Sc5TeSe5 (P-1), Br substituting for Se (site 3 of 3), 1 in 15 by r²SCAN => substitutional energy 0.8 eV
SbTeU (No. 129), substitutional Se on the Te site, 1 of 8 replaced by PET-OMat-S (machine-learned potential) => substitutional energy -0.5 eV
FrPbSb (No. 12), substitutional Sn on the Sb site, 1 of 12 replaced by HSE06 (remark: doubtful: it includes the strain energy of another functional's geometry) => substitutional energy 0.9 eV
Ruddlesden–Popper O7Sr3Ti2 (No. 139), substitutional Se on the O site (site 1 of 3), 1 of 28 replaced by r²SCAN+rVV10 => substitutional energy 5.7 eV
Ga3InSSe3, substitutional Zn on the Ga site (next to 1 In, 1 S and 2 Se) in a sheet, 1 of 12 replaced by MACE-MPA-0 (machine-learned potential) => substitutional energy 0.1 eV
AlNbRu2 (No. 225), substitutional Ge on the Al site, 1 of 8 replaced by r²SCAN => substitutional energy 1.3 eV
CuO3S (No. 12), substitutional Se on the O site (2-fold site), 1 of 18 replaced by HSE06+D3(BJ) (remark: doubtful: it includes the strain energy of another functional's geometry) => substitutional energy 2.6 eV
V3Cr2 (I4/mmm), Fe substituting for Cr, 1 in 10 by r²SCAN => substitutional energy -0.6 eV
cubic antiperovskite Ca3GeO (No. 221), substitutional Ba on the Ca site, 1 of 21 replaced by PBEsol => substitutional energy 1.0 eV
NbO8Ti3 (No. 25), substitutional Cl on the O site (site 2 of 6), 1 of 16 replaced by SevenNet-0 (machine-learned potential) => substitutional energy 2.6 eV
Al5Ni4Ru (No. 123), substitutional Ga on the Al site (site 3 of 3), 1 of 20 replaced by HSE06 => substitutional energy 0.5 eV
tellurium dioxide (No. 15), substitutional Se on the Te site, 1 of 8 replaced by r²SCAN (remark: doubtful: it includes the strain energy of another functional's geometry) => substitutional energy 1.3 eV
alpha-tantalum hemicarbide, substitutional Pb on the Ta site, 1 of 18 replaced by r²SCAN+SOC (remark: doubtful: it includes the strain energy of another functional's geometry) => substitutional energy 5.3 eV
NbTi2Zn (No. 123), substitutional vanadium on the Nb site, 1 of 8 replaced by r²SCAN => substitutional energy 0.3 eV
Co6Cu (No. 12), substitutional Ru on the Co site (next to 10 Co and 2 Cu), 1 of 30 replaced by MACE-MPA-0 (machine-learned potential) => substitutional energy 0.6 eV
RuSi4P4 (P1), Pb substituting for Si (site 2 of 4), 1 in 16 by LDA (remark: doubtful: it includes the strain energy of another functional's geometry) => substitutional energy 1.8 eV
Ba2CaSnSe4 (P2/m), Bi substituting for Sn, 1 in 4 by r²SCAN+D3(BJ) (remark: doubtful: it includes the strain energy of another functional's geometry) => substitutional energy 1.1 eV
Pd8Zn2Se (P4/mmm), P substituting for Se, 1 in 4 by PET-OMat-S (machine-learned potential) => substitutional energy -1.2 eV
PPdSr (No. 109), substitutional Cl on the P site, 1 of 10 replaced by SevenNet-0 (machine-learned potential) => substitutional energy -0.5 eV
IrTaZn2 (No. 216), substitutional Al on the Zn site (next to 4 Ir and 4 Zn), 1 of 16 replaced by HSE06 (remark: doubtful: it includes the strain energy of another functional's geometry) => substitutional energy -0.6 eV
Al2GaInO6 (No. 160), substitutional Pb on the In site, 1 of 4 replaced by PBEsol (remark: doubtful: it includes the strain energy of another functional's geometry) => substitutional energy 3.0 eV
La3Co2Sn7 (P2/m), Zn substituting for Co, 1 in 4 by PBEsol => substitutional energy 0.4 eV
Ni2Pd5 (No. 139), substitutional Al on the Ni site, 1 of 10 replaced by r²SCAN (remark: doubtful: it includes the strain energy of another functional's geometry) => substitutional energy -2.1 eV
Cu2GeO4 (No. 15), substitutional Pb on the Ge site, 1 of 4 replaced by HSE06 (remark: doubtful: it includes the strain energy of another functional's geometry) => substitutional energy 3.4 eV
Rb2AcLaS4 (P2/m), P substituting for S (next to 2 Ac, 1 La and 3 Rb), 1 in 16 by r²SCAN+D3(BJ) => substitutional energy 3.6 eV
S6Se4Sn4Ta (No. 156), substitutional In on the Sn site (site 2 of 4), 1 of 12 replaced by MACE-MPA-0 (machine-learned potential) (remark: doubtful: it includes the strain energy of another functional's geometry) => substitutional energy 0.2 eV
Ga6Al2As7Sb (Pmm2), S substituting for As (site 3 of 4), 1 in 14 by LDA (remark: doubtful: it includes the strain energy of another functional's geometry) => substitutional energy 0.2 eV
2H-tin disulfide, substitutional As on the S site, 1 of 18 replaced by SevenNet-0+D3(BJ) (machine-learned potential) => substitutional energy 1.1 eV
Ag2CuS4Sb (No. 121), substitutional Cl on the S site, 1 of 16 replaced by SevenNet-l3i5 (machine-learned potential) => substitutional energy -0.7 eV
stannite-type Cu2HgS4Sn, substitutional Li on the Hg site, 1 of 4 replaced by PBEsol => substitutional energy -1.8 eV
Y6Ge2SbSe3 (P-1), I substituting for Se (site 2 of 2), 1 in 12 by MACE-MPA-0 (machine-learned potential) => substitutional energy 1.6 eV
C3Si2W (No. 156), substitutional B on the C site (next to 4 Si), 1 of 12 replaced by SevenNet-l3i5 (machine-learned potential) => substitutional energy 1.2 eV